* bare Cu(111) surface, etch step CH3F(g) → CH3 (on 3 Cu) + F (on 3 Cu) (CH3F breaking its C-F bond), 0.88 nm² surface cell: r²SCAN+rVV10 Bader charge of the reacting Cu atom at the transition state 0.13 e, Bader charge of the reacting C atom at the transition state 0.07 e, Bader charge of the reacting F atom at the transition state -0.68 e